r2SCAN+rVV10 run on clean C54-TiSi2(001) slab, surface Ti atom (bonded to H and 8 Si; level with the adsorbate-free surface's top heavy atom) beside intact adsorbed SiH(NMe2)3, adsorption density 0.64 nm⁻² (remark: the thin slab distorts; the surface is metastable, as it has a lower form) finished: bond length Ti-H = 2.02 Å, shortest bond length Ti-Si = 2.54 Å, longest bond length Ti-Si = 2.86 Å